Computed values

DD-r²SCAN predicts that Os on Si's site in β-Si3N4 (P63/m) (net spin 1 μB at charge -5 and 0 μB at charge -6) (remark: an unsure charge correction; such values missed their lab check) has an E_em for electron capture at q = -5 (vertical, if radiative) of 0.25 eV, a Franck-Condon photoionization energy for electron release from charge -6 of 1.58 eV, a vertical PL energy, valence band hole captured by the defect at q = -6 of 5.37 eV and a vertical photoionization energy for hole emission from charge state -5 of 6.70 eV.
HSE06 gives P on O's site in bixbyite In2O3 (Ia-3) (net spin 1 μB at charge +4 and 0 μB at charge +3) (remark: it has rearranged away from the named sites; one charge is never the lowest (negative U); such energies were too low in their lab check) an E_em for electron capture at q = +4 (vertical, if radiative) of 0.44 eV and a Franck-Condon photoionization energy for electron release from charge +3 of 2.33 eV.
r²SCAN predicts that the carbon–hydrogen complex (C_i–H_i) in diamond cubic elemental silicon (Fd-3m, #227) (net spin 0 μB at charge +1 and 1 μB at charge 0) (remark: such energies were too low in their lab check) has an E_em for electron capture at q = +1 (vertical, if radiative) of 0.38 eV, a Franck-Condon photoionization energy for electron release from charge 0 of 0.63 eV, a vertical PL energy, valence band hole captured by the defect at q = 0 of 0.15 eV and a vertical photoionization energy for hole emission from charge state +1 of 0.39 eV.
DD-r²SCAN gives a germanium self-interstitial (Ge_i) in zinc-blende Si0.5Ge0.5 (an ordered alloy, net spin 1 μB at charge +1 and 0 μB at charge 0, in a metastable form at charge +1) (remark: one charge is never the lowest (negative U); the same atoms are lower as another defect; such values missed their lab check) an E_em for electron capture at q = +1 (vertical, if radiative) of 0.53 eV and a vertical photoionization energy for hole emission from charge state +1 of 0.57 eV.